Simulation summary

monoclinic Eu2Pt6Si in No. 12 by hybrid DFT (HSE06) => DOS within ~0.2 eV of EF 0.494 states/eV per atom, near-EF spin polarization 52.70 %, max. atomic spin moment ms 6.833 Bohr magnetons
trigonal CoTiN2 in No. 156 by TASK => DOS within ~0.2 eV of EF 0.434 states/eV per atom, average band velocity magnitude at EF 3.166 10⁵ m/s
C11b Cr2Al in No. 139, uniaxial [001] strain of +1.5%, laterally clamped by DFT (LDA) => DOS within ~0.2 eV of EF 0.840 states/eV per atom, average band velocity magnitude at EF 2.817 10⁵ m/s, strain energy 2.623 meV atom⁻¹, σ (uniaxial, tension positive) 4.638 GPa
trigonal PdCu2Te6 in No. 162 by r2SCAN-L => DOS within ~0.2 eV of EF 0.547 states/eV per atom
hexagonal WGe2 in No. 180 by LDA+SOC => DOS within ~0.2 eV of EF 0.348 states/eV per atom
tetragonal YPt2Ge2 in No. 129 by optB86b-vdW => DOS within ~0.2 eV of EF 0.511 states/eV per atom
orthorhombic VTe2 in No. 58 by v2-sregTM (remark: not the ground state) => DOS within ~0.2 eV of EF 0.408 states/eV per atom, max. atomic spin moment ms 1.088 Bohr magnetons
trigonal PdPt2NiGe2 in No. 156, at a pressure of 4.5 GPa by DFT (r2SCAN) => DOS within ~0.2 eV of EF 0.362 states/eV per atom
tetragonal VRhAuZn in No. 119 by DFT-PBEsol => DOS within ~0.2 eV of EF 0.845 states/eV per atom, average band velocity magnitude at EF 2.069 10⁵ m/s, near-EF spin polarization 71.62 %, max. atomic spin moment ms 1.049 Bohr magnetons
Ta3Nb3Pt2 in Pmm2 by TM => DOS within ~0.2 eV of EF 1.186 states/eV per atom
hexagonal HfAuGa in No. 189 by hybrid DFT (HSE06) => DOS within ~0.2 eV of EF 0.414 states/eV per atom
Ba2Ag4CuGe3 in P-4m2 by optB86b-vdW (remark: doubtful) => DOS within ~0.2 eV of EF 0.442 states/eV per atom
orthorhombic Y3Ir in No. 63 by N12 (remark: doubtful: the average over energy may be far from the value at the Fermi level itself, and can even change the other way) => DOS within ~0.2 eV of EF 1.311 states/eV per atom
trigonal Ag2CeN2 in No. 164, (0001)-plane biaxial strain: +1.2% by DFT (r2SCAN) => DOS within ~0.2 eV of EF 0.078 states/eV per atom, strain energy 2.230 meV atom⁻¹, mean in-plane stress σ∥ (positive = tensile) 2.248 GPa
trigonal TiVS4 in No. 164 by DFT (LDA) => DOS within ~0.2 eV of EF 0.585 states/eV per atom, max. atomic spin moment ms 0.000 Bohr magnetons, near-EF spin polarization 11.99 %
ordered TiSe0.75Te1.25, free-standing 2D crystal, in the unit cell of Zr4Se3Te5 by DFT (LDA) => DOS within ~0.2 eV of EF 0.558 states/eV per atom